When a 2D slab of Bi2Te2S (bilayer, 180° twist, Te on top of Te) is calculated with PBE+D3(BJ), the binding energy per unit area between the two layers is 0.233 J/m2. We ran DFT (LDA) on a 2D slab of BiSbSe2Te (bilayer, 180° twist, Se on top of Se) (remark: doubtful: it includes the strain energy of another functional's geometry) and found that its binding energy per unit area between the two layers is 0.112 J/m2. We ran r2SCAN+rVV10 on a 2D slab of tungsten(IV) sulfide (bilayer, 180° twist, S on top of W) and found that its binding energy per unit area between the two layers is 0.349 J/m2. We ran PBE+D3(BJ) on a sheet of ScSbSeTe2 (two layers, parallel, Se over Te) and found that its binding energy per unit area between the two layers is 0.251 J/m2.